Calculated properties

compound; symmetry; case; theory; result
Y2Zr2Te5; P-3m1; wavelength: 800, thickness: 10; PBE; "C*_ab 6; flat-surface solar absorptance 55 %; luminous transmittance in daylight (10 nm film) 42 %; bandwidth of hyperbolic dispersion 0.14 eV; polarization contrast in reflectance at 800 nm 2 points"
KP2Rh2; I4/mmm, #139; wavelength: 633, thickness: 10; PBEsol; "C*_ab 8; flat-surface solar absorptance 59 %; light transmittance τ_v for a 10-nm-thick layer 36 %; bandwidth of hyperbolic dispersion 0.17 eV"
BBeW; I41md, #109; wavelength: 633, thickness: 10; PBEsol; "C*_ab 11; flat-surface solar absorptance 36 %; luminous transmittance in daylight (10 nm film) 27 %; bandwidth of hyperbolic dispersion 0.00 eV; polarization contrast in reflectance at 633 nm 16 points"
Al3Ge4Mg4; C2/m, #12; wavelength: 300, thickness: 10; PBEsol; "C*_ab 4; flat-surface solar absorptance 31 %; luminous transmittance in daylight (10 nm film) 10 %; bandwidth of hyperbolic dispersion 0.00 eV; polarization contrast in reflectance at 300 nm 8 points"